Calculated properties

r2SCAN+rVV10 gives fluorinated bixbyite Y2O3(111), with 3.1 bridging F per nm², after adsorbing 4.1 HF per nm² (1.94 nm² cell) (remark: a rebuilt layer, which a real surface needn't reach; from a provisional projection) a mean back-bond ICOHP before the modification step for surface yttrium that takes up 1 added F (only bonds to fluorine and oxygen that remain intact) of -3.57 eV and a mean back-bond ICOHP after the modification step for surface yttrium bearing 1 added F (intact bonds to fluorine and oxygen only) of -3.25 eV.

r2SCAN+rVV10 predicts that fluorinated anatase TiO2(101) with 5.2 terminal and 5.2 bridging F per nm², after replacement of 0.9 O per nm² by 2 F each (1.16 nm² surface cell) (remark: a rebuilt layer, which a real surface needn't reach; from a provisional projection) has a mean back-bond ICOHP before the modification step for surface titanium that takes up 1 added F (only bonds to fluorine and oxygen that remain intact) of -4.15 eV and a mean back-bond ICOHP after the modification step for surface titanium bearing 1 added F (intact bonds to fluorine and oxygen only) of -4.37 eV.